Simulation summary

DFT (r2SCAN) run on amorphous indium gallium zinc oxide with In:Ga:Zn = 10:1:1 (remark: a learned potential made the glass; sensitive to soft modes) finished: ionic part of the static dielectric constant = 10.6
DFT (r2SCAN) run on amorphous InGaZnO4 (remark: a learned potential made the glass; sensitive to soft modes) finished: ionic part of the static dielectric constant = 9.5